Compound; System; Theory; Remark; Distance from the attacked La to the leaving O [Å]; Distance from the attacked La to the molecule's N [Å]; Distance from the molecule's N to the transferred H [Å]; Distance from the leaving O to the transferred H [Å]
non-crystalline LaAlO₃; reaction La-O + NH3 → La-NH2 + H-O of one molecule with one La-O bond, at one 2.59 Å bond picked as typical, with the attacked La bonded to 7 O, and the leaving O to 1 Al and 3 La at angles of 92°, 99° and 102° to the bond, with the molecule beside it, before it reacts; r²SCAN+rVV10; "a learned potential made the glass; other bonds change too"; 2.60; 2.62; 1.03; 4.33